According to GGA-PBEsol, WGeSi (001) (Cmcm) (t_film = 11.5 Å) has a surface energy of 2.22 J/m².
At the r²SCAN level, GaInNAs (11-20) (P3m1) (t_film = 5.6 Å) shows a surface energy of 0.73 J/m².
At the GGA-PBEsol level, CdAgLi2 (100) (F-43m) (t_film = 11.4 Å) shows a surface energy of 0.80 J/m².
At the PET-MAD-S 1.6 (machine-learned potential) level, VTaO5 (010) (P21/m) (t_film = 3.7 Å) shows a surface energy of 0.56 J/m².
According to MACE-MPA-0 (machine-learned potential), the (100) surface of marcasite-type FeSe2 (Pnnm) (11.7 Å film) has a surface energy of 1.16 J/m².
At the GGA-PBE level, FeTeSe (100) (Pmn21) (t_film = 9.3 Å) (remark: doubtful: it includes the strain energy of another functional's geometry) shows a surface energy of 1.02 J/m².
At the GGA-PBEsol level, Cr2AsSb (100) (Pmn21) (t_film = 3.6 Å) shows a surface energy of 0.91 J/m².
According to optB88-vdW, the (0001) surface of ilmenite-type LiNbO3 (R-3) (18.9 Å film) has a surface energy of 0.53 J/m².
At the r²SCAN level, Cu4NaSb2 (11-20) (R-3m) (t_film = 6.4 Å) (remark: doubtful: it includes the strain energy of another functional's geometry) shows a surface energy of 0.70 J/m².
According to LDA (VWN), Mg3Ag (0001) (P63/mmc) (t_film = 12.2 Å) (remark: doubtful: it includes the strain energy of another functional's geometry) has a surface energy of 0.87 J/m².
At the SevenNet-l3i5 (machine-learned potential) level, Co4ZrCaSi4 (010) (C2/m) (t_film = 7.6 Å) shows a surface energy of 1.76 J/m².
At the GGA-PBEsol level, wolframite-type TaInO4 (010) (t_film = 17.4 Å) shows a surface energy of 0.87 J/m².
According to GGA-PBEsol, rutile-type IrO2 (001) (t_film = 9.5 Å) has a surface energy of 2.74 J/m².
At the revTPSS level, the (110) surface of rock-salt PbSe (Fm-3m) (8.8 Å film) (remark: doubtful: it includes the strain energy of another functional's geometry) shows a surface energy of 0.33 J/m².
At the GGA-PBE level, MoN (11-20) (P63/mmc) (t_film = 7.2 Å) shows a surface energy of 2.29 J/m².
At the rSCAN level, the (001) surface of MgHf2O5 (Cmcm) (10.4 Å film) (remark: doubtful: it includes the strain energy of another functional's geometry) shows a surface energy of 1.94 J/m².
According to r²SCAN, the (100) surface of Rh3Co2Al5 (C2/m) (6.0 Å film) (remark: doubtful: it includes the strain energy of another functional's geometry) has a surface energy of 2.47 J/m².
According to vdW-DF-cx, 3R-InCuO2 (11-20) (t_film = 5.0 Å) (remark: doubtful: it includes the strain energy of another functional's geometry) has a surface energy of 1.22 J/m².
At the GGA-PBE level, Al2VSc (110) (Pmmm) (t_film = 4.6 Å) (remark: doubtful: it includes the strain energy of another functional's geometry) shows a surface energy of 1.35 J/m².
According to GGA-PBEsol, TaScB2 (100) (Pmn21) (t_film = 9.4 Å) has a surface energy of 2.92 J/m².
According to MACE-MPA-0 (machine-learned potential), monoclinic HfO2 (001) (t_film = 7.8 Å) has a surface energy of 1.11 J/m².
According to PET-MAD-S 1.6 (machine-learned potential), W6C5 (010) (C2/m) (t_film = 4.6 Å) has a surface energy of 2.97 J/m².
According to LDA, GeSi2N4 (010) (P21/m) (t_film = 4.5 Å) (remark: doubtful: it includes the strain energy of another functional's geometry) has a surface energy of 2.98 J/m².
At the SevenNet-l3i5+D3(BJ) (machine-learned potential) level, AgAsO2 (001) (C2) (t_film = 12.6 Å) shows a surface energy of 0.50 J/m².
According to PET-MAD-S 1.6 (machine-learned potential), InBNSb (11-20) (R3m) (t_film = 5.4 Å) has a surface energy of 0.67 J/m².
According to GGA-PBE, the (010) surface of SrZn2Si2 (Imm2) (6.6 Å film) has a surface energy of 0.64 J/m².
According to MEAM (force field), Pt2Mo-type Ni2V (010) (Immm) (t_film = 3.5 Å) has a surface energy of 2.46 J/m².
At the revPBE level, the (10-10) surface of ZrN (P63/mmc) (11.1 Å film) (remark: doubtful: it includes the strain energy of another functional's geometry) shows a surface energy of 1.87 J/m².
At the GGA-PBEsol level, Co2Fe2Mn (001) (C2/m) (t_film = 13.3 Å) shows a surface energy of 2.96 J/m².
According to SevenNet-0 (machine-learned potential), the (110) surface of RuCoAl2 (P4/mmm) (6.2 Å film) has a surface energy of 2.34 J/m².
At the r²SCAN level, GaMnGe (100) (P4/nmm) (t_film = 9.9 Å) (remark: doubtful: it includes the strain energy of another functional's geometry) shows a surface energy of 1.07 J/m².
At the GGA-PBE level, rutile VO2 (001) (t_film = 4.3 Å) shows a surface energy of 1.41 J/m².